We ran transition-state theory on rev-vdW-DF2//r²SCAN+rVV10 on the reaction N-H* + HfCl4 → N-HfCl3* + HCl (first ligand exchange) on α-cristobalite SiO2(101) with 4.9 NH2 per nm² (1.63 nm² cell) (remark: r2SCAN+rVV10 missed its lab check on barriers; the products lie above the transition state; the surface is metastable, as it has a lower form) and found that its base-10 logarithm of the per-site rate (s⁻¹, per free site) of barrier crossing from the gas at 1 Torr and 300 °C is 2.7, its base-10 logarithm of the per-site rate (s⁻¹, per free site) of barrier crossing from the gas at 1 Torr and 400 °C is 2.2, its log k (base 10, s⁻¹) referenced to the adsorbed state, T = 100 °C is -1.1, its log k (base 10, s⁻¹) referenced to the adsorbed state, T = 200 °C is 1.7, its log k (base 10, s⁻¹) referenced to the adsorbed state, T = 300 °C is 3.5 and its log k (base 10, s⁻¹) referenced to the adsorbed state, T = 400 °C is 4.8.

We ran transition-state theory on rev-vdW-DF2//r²SCAN+rVV10 on the reaction SiCl4(g) + H* → SiCl3* + HCl(g) (exchange with a surface group; the two bonds swap partners) at a surface Si atom that is rebonded to a step on H-terminated Si(001)-(2×1) with rebonded SB steps (4.73 nm² cell) (remark: not checked against measurements; a lower path may exist) and found that its base-10 logarithm of the per-site rate (s⁻¹, per free site) of barrier crossing from the gas at 1 Torr and 400 °C is -8.3, its base-10 logarithm of the per-site rate (s⁻¹, per free site) of barrier crossing from the gas at 1 Torr and 600 °C is -5.6, its base-10 logarithm of the per-site rate (s⁻¹, per free site) of barrier crossing from the gas at 1 Torr and 800 °C is -4.0, its base-10 logarithm of the per-site rate (s⁻¹, per free site) of barrier crossing from the gas at 1 Torr and 1000 °C is -2.8, its log k (base 10, s⁻¹) referenced to the adsorbed state, T = 400 °C is 0.2 and its log k (base 10, s⁻¹) referenced to the adsorbed state, T = 600 °C is 3.2.